pristine GaAs (110) facet, N atom (bonded to 2 C and Ta; one of 4 alike) of intact adsorbed Ta(NMe2)5, surface coverage 0.74 nm⁻²; r2SCAN on r2SCAN+rVV10 geometries; Bader effective charge of nitrogen in the ground state: -1.23 e; final-state Bader charge of N, including the core-hole charge: -1.18 e; adsorbate's uptake of Bader electrons in response to core ionisation (overstates the charge transfer): 0.17; full span of initial-state N 1s XPS shifts within the set of like atoms (highest − lowest): 0.48 eV
BiSbTe3 (P2/m), substitutional Co impurity at the Bi site (Co_Bi), chemically ordered alloy; r2SCAN+rVV10; nearest-neighbor Co-Te distance (charge state -1): 2.74 Å; Co dopant offset from the lattice site at q = -1: 0.09 Å; nearest-neighbor Co-Te distance (charge state -2): 2.71 Å; Co dopant offset from the lattice site at q = -2: 0.06 Å
Mo5Si3 (I4/mcm), W5Si3-type, uniaxial tension along [110], other stress components relaxed; DFT-PBEsol (remark: past the first instability in r2SCAN); true stress at 12.5% elongation: 26.7 GPa; true stress at 15% elongation: 28.3 GPa; true stress at 17.5% elongation: 28.9 GPa; true stress at 20% elongation: 29.0 GPa; true stress at 22.5% elongation: 28.8 GPa; true stress at 25% elongation: 28.6 GPa
InGaZnO4, recoiling O atom, layered, Ga/Zn-ordered structure, axes b < a < c, bonded to 2 Ga and 2 Zn, 182-atom cell at 0 K, kicked along [0.08 1 0.03], 40° from pointing at a bonded neighbour, on a line that passes 0.6 Å from the O atom 3.2 Å ahead, one trajectory after a recoil of 17.2 eV; PBEsol on r2SCAN geometries (remark: not checked against measurements); stored defect energy after relaxation: 5.20 eV
earliest intermediate in the hydrolysis under H3O⁺ acid of the Si-O bond joining SiF3 to OSiH3 (a SiO2 cluster model) in water, 2 further explicit waters, etchant at 1 mol/L, associative path; at this point: adduct; ωB97M-V/SMD//B3LYP-D4; Wiberg bond index of the Si–O bond to the leaving group: 0.67; IAO partial charge of the central Si: 2.05 e; leaving O atom charge (IAO): -1.00 e
first transition state of Zr-O bond breaking in the aqueous etching of ZrO2 by HF (modeled with the ZrF3-OZr(OH)3 cluster), 3 further explicit waters, etchant at 1 mol/L, a path on which the metal first binds the new group; at this point: Zr-F forms and H transfer; ωB97M-V/SMD//B3LYP-D4; Wiberg bond index of the Zr–O bond to the leaving group: 0.95
amorphous indium gallium zinc oxide with an atomic ratio of In:Ga:Zn = 3:1:1, O atom (neighbours In at 2.00 Å (which has 5 O), In at 2.02 Å (5 O), In at 2.07 Å (6 O)), defect-free, melt-quenched sample 7, broadened by 1 eV, energy scale aligned to the experimental peak of ZnO; r2SCAN with a full core hole (remark: such values missed their lab check; a learned potential made the glass); photon energy at which the O K-edge absorption cross section first reaches 0.25 Mb: 531.33 eV; O K-edge XAS centroid (528–548 eV): 538.73 eV; location of the 1st of 2 maxima in the O K-edge absorption cross-section: 533.1 eV; energy of the 2nd of 2 maxima in the oxygen K-edge X-ray absorption spectrum: 539.7 eV
amorphous In-Ga-Zn oxide (In:Ga:Zn = 1:4:1), O atom (bonded to 2 Ga and 2 Zn at 1.83 to 2.14 Å), defect-free, quenched sample 5; DFT-r2SCAN (remark: such values missed their lab check; a learned potential made the glass); ¹⁷O quadrupole coupling constant (C_Q): -2.72 MHz; η_Q: 0.74
Ge(100)-2×1 with both atoms of every dimer capped by a single H, reaction Ge-H* + ZrCp(NMe2)3 → Ge-NMe2* + ZrH(C5H5)(NMe2)2 (ligand's swap with surface hydrogen), periodic surface cell, 1.28 nm²; RPBE//r2SCAN+rVV10 (remark: not checked against measurements; a lower path may exist); activation barrier from the adsorbed state: 1.84 eV; energy of the transition state above the separated reactants: 2.40 eV; barrier for the back reaction of the adsorbed products: 0.14 eV; effective energy barrier including the desorption step (largest climb from any state to any later state): 2.40 eV
interstitial Si near the interface of SiO2 on Si(001) (model 3), 5.4 Å into the Si from interface 1, bonded to 4 Si at charge +2, bonded to 4 Si at charge -1; DFT-HSE06 (remark: one site in one model; a metastable level; the defect moves or rebonds away from this site; its depth differs with its charge; this method missed its lab check; includes rebonding); vertical charge transition level above the Si VBM (charge 0 → +1): 0.01 eV; E(q = +1, geometry of q = 0) − E(q = +1, relaxed geometry): 0.46 eV; offset ΔQ of the potential energy minima in the configuration coordinate diagram, +1/0: 10.4 amu^½ Å
ligand-exchange pathway from RuOF4 + AlH(CH3)2 to RuH(O)F3 + Al(CH3)2F in the gas phase; ωB97M-V//ωB97X-D3(BJ) (remark: not checked against measurements; a species has a lower, rearranged form); enthalpy of reaction at 298 K: -237.3 kJ/mol; reaction free energy ΔG at 100 °C and 1 bar: -244.4 kJ/mol; reaction free energy ΔG at 200 °C and 1 bar: -246.2 kJ/mol; reaction free energy ΔG at 300 °C and 1 bar: -248.0 kJ/mol; reaction free energy ΔG at 400 °C and 1 bar: -249.7 kJ/mol
clean Rh(111) surface, Cl atom (in Cl2MoO; bonded to Mo) of reacted MoOCl4 (split into Cl2MoO (on Rh) and 2 × Cl (on Rh)), surface coverage 1.01 nm⁻²; PBEsol ΔSCF on r2SCAN+rVV10 geometries (remark: not checked against measurements; other products may be lower); Cl 2p3/2 BE shift (after adding the work function of the surface without adsorbates, reference: Cl attached to Mo in MoOCl4 vapor): -2.26 eV
α-Ga2O3 (R-3c) with a 2.08% H fraction on the O sublattice (1.3×10²¹ cm⁻³), periodic charge-neutral doping, pristine r2SCAN lattice constants, SOC not included; DFT-r2SCAN (remark: not checked against measurements); Ω_cell × rms electron–dopant matrix element M_kk′ for k and k′ 0.70 Å⁻¹ apart at 1.31 eV from the band edge: 150 eV Å³
HI on Cp-precovered Ru(0001) (1.9 Cp/nm²), cell cross-section 1.59 nm^2; optB88-vdW//rev-vdW-DF2 (remark: the same calculation in rev-vdW-DF2 missed its lab check on clean surfaces); adsorption energy E_ads (negative = bound): -0.68 eV
Ni3Si (Pm-3m), Hf diffusion via vacancies, from substitutional Hf on the Ni sublattice plus an Ni vacancy, the most stable pair having Hf on an Si site; RPBE on r2SCAN geometries (remark: the same calculation in r2SCAN missed its lab check; an upper bound); diffusion activation energy at constant vacancy concentration: 0.54 eV
biaxially strained (−3.0%) clean Si(001)-(2×1), neutral Pb atom on Si's site, periodic surface cell, 2.22 nm²; rev-vdW-DF2//r2SCAN+rVV10 (remark: r2SCAN+rVV10 missed its lab check); energy of the atom in the outermost layer relative to the ninth layer: -2.04 eV; segregation energy from the ninth to the second atomic layer, negative if favourable: -0.74 eV; ΔE_seg (L9 → L3, trough site between dimer rows), <0 favourable: -0.41 eV; E_seg(9→3), site below a dimer row, negative = favourable: -0.40 eV; E_seg(9→4), inter-row site, negative = favourable: -0.32 eV; layer-9-to-layer-4 segregation energy, beneath-dimer-row position, negative values favour segregation: 0.00 eV
MgZnSe2 (P-4m2), interstitial Ti, an ordered alloy; DFT-HSE06 (remark: a lower state may be missing; a charge may not be stable; a further charge may be stable; this method missed its lab check); most positive stable charge state: 4 e
Ni(PF3)2* dissociation to Ni(PF3)* and PF3* on the mixed Ni/Si termination of NiSi(010) (b < a < c setting); r2SCAN+rVV10//rev-vdW-DF2 (remark: this method puts whole depositions too far uphill); reaction energy E_rxn, non-interacting separate adsorbates: -0.65 eV
lone In atom on otherwise adsorbate-free θ-TaN(0001) with Ta as the outermost layer; r2SCAN+rVV10 (remark: this method missed its lab check on barriers; the program warned about an electronic state; the slab's magnetism may be an artefact); adatom migration barrier for hopping in the most favourable direction: 0.110 eV
SiO2 on biaxially strained Si0.75Ge0.25(110) (in-plane lattice constant of Si), Si dangling bond (backed by three Si, a centre of the Pb family) with added Cl near the interface, distance from interface 2 into the Si0.75Ge0.25: 0.8 Å; DFT-HSE06 (remark: one site in one model); net spin moment, q = 0: 0.00 Bohr magnetons; closest-neighbor bond length of the Cl atom, to Si, charge state 0: 2.043 Å; IAO atomic charge of Cl for the defect in charge state 0: -0.24 e
gas-phase abstraction Co(acac)2 + CH3 → Co(CH3C(O)CHC(CH2)O)(acac) + CH4, acac: acetylacetonate; transition-state theory with Eckart tunneling on PBE0-D3(BJ)//ωB97X-D3(BJ) (remark: not checked against measurements); log10 of the high-pressure-limit rate constant (cm³ molecule⁻¹ s⁻¹) at 100 °C: -15.3; log10 of the high-pressure-limit rate constant (cm³ molecule⁻¹ s⁻¹) at 200 °C: -14.8; log10 of the high-pressure-limit rate constant (cm³ molecule⁻¹ s⁻¹) at 300 °C: -14.4; log10 of the high-pressure-limit rate constant (cm³ molecule⁻¹ s⁻¹) at 400 °C: -14.1
α-cristobalite SiO2(101) with 4.9 single silanols per nm², band of the bend of OH bonded to Si (the higher in wavenumber of 2 such; one mode per cell) at the reacting site before the step O-Ru(C5H5)* + HCOOH → O-Ru(O2CH)* + CpH (earlier: RuCp2 binds at O-H and loses Cp as CpH), 1.6 nm² cell; DFT-PBEsol (remark: such values missed their lab check in r2SCAN+rVV10); harmonic wavenumber: 1052 cm⁻¹
clean Al(111) surface after addition of 10.9 F/nm², recoil ejection of F from the surface, topmost F, bonded to 1 surface Al atom, initial velocity along the outward normal, 0.83 nm² supercell, T = 0 K; r2SCAN+rVV10 on r2SCAN geometries (remark: the same calculation in r2SCAN missed its lab check on differences between elements' cohesive energies); energy required to fully detach neutral F without re-optimisation of any atomic positions: 7.06 eV
wurtzite AlN (P63mc), Zn on Al's site next to Zn on Al's site, charge -1, spin 1/2, about Cs symmetry, nucleus: N with 2 Al at 1.86 Å and 2 Zn at 2.03 to 2.10 Å, with the most spin; DFT-HSE06; smallest-magnitude principal value of the ¹⁴N hyperfine tensor: -12.0 MHz; intermediate-magnitude principal value of the ¹⁴N hyperfine tensor: -12.7 MHz; largest-magnitude principal value of the ¹⁴N hyperfine tensor: 72.2 MHz; core-polarization contribution to the ¹⁴N isotropic hyperfine coupling constant: -28.3 MHz
zero-bias MIM junction of FE Hf0.5Zr0.5O2(001) (Pca2_1) with W(110) on both sides, N = 8 cation planes, ordered solid solution, bcc W coherently strained to the film, abrupt single-domain slab, P measured from cubic Fm-3m fluorite, one monolayer of Ru in place of the top electrode's first plane, polarized toward the top interface; PBEsol on r2SCAN+rVV10 geometries (remark: not checked against measurements; an electrode reconstructed); E_⊥ in the film (normal to the film plane, negative if opposing P): 4.7 MV/cm
gaseous Y(vinyl)3⁻, doublet, anion of: trivinylyttrium; ωB97X-D3(BJ); Hirshfeld partial charge on yttrium: 0.23 e; least positive Hirshfeld charge on one vinyl ligand: -0.43 e; most positive Hirshfeld charge on one vinyl ligand: -0.40 e; spin population (Hirshfeld) of the yttrium atom: 0.88; Hirshfeld spin population on each vinyl ligand: 0.03
bixbyite In2O3 (Ia-3), Mg–Si complex (Mg_In–Si_In), charge +1, spin 1/2, on the In site with 6 O at a mean 2.18 Å and the In site with 6 O at a mean 2.19 Å, about C1 symmetry, nucleus: Mg with 5 O at 2.06 to 2.15 Å, part of the defect, 2.13 Å from the atom with the most spin; r2SCAN on HSE06 geometries (remark: a lower, rearranged state exists); C_Q(²⁵Mg): 7.75 MHz; spin density integrated over the atom's Voronoi cell: -0.005 electrons
vacant O site near the boundary between a nitrided SiO2 film and the polar faces of the 4H polytype of SiC, 2.1 Å into the amorphous SiO2 from interface 1, the Si face, (0001), of 4H-SiC against nitrided SiO2, total charge 0, reaction: Si-Si + HF → Si-F + H-Si; HISS (remark: one path at one site in one model; an end point may not be fully relaxed; not checked against measurements); forward barrier height: 1.07 eV; reverse barrier: 3.68 eV; reaction energy: -2.61 eV
In-Ga-O in the amorphous phase (In:Ga at. ratio 2:1), O atom (bonded to 4 In; 3.08 Å from the defect) at interstitial H (charge +1; as a hydroxyl; nearest metals In at 2.3 Å, In at 2.5 Å, In at 2.8 Å, In at 2.8 Å and In at 2.8 Å); LAK on r2SCAN geometries (remark: such values missed their lab check; a learned potential made the glass); ¹⁷O quadrupole coupling constant (C_Q): 1.09 MHz
polar orthorhombic (Pca21) ZrO2 with In on 6.25% of the cation sites and compensating vacancies on 1.56% of the O sites, (111) film at -2% biaxial strain, one quasi-random Zr30In2O63 cell, lowest unconstrained path found for polarization reversal in 32 formula units; DFT-PBEsol (remark: not checked against measurements); polarisation switching barrier: 16.5 meV per formula unit
W (Im-3m), randomly distributed substitutional F on W sites, concentration of 6.0 per 100 host sites; DFT-PBEsol (remark: many defects may have changed form on relaxing); typical nearest-neighbor distance d(F–F): 2.49 Å; typical d_NN(F→W): 2.17 Å; typical nearest-neighbor distance d(W–W): 2.68 Å
dissociation step *CH2C → *CH2 + *C on the (100) facet of Ir; r2SCAN+rVV10//rev-vdW-DF2 (remark: the same calculation in rev-vdW-DF2 missed its lab check); energy barrier for the surface reaction from the adsorbed initial state: 1.43 eV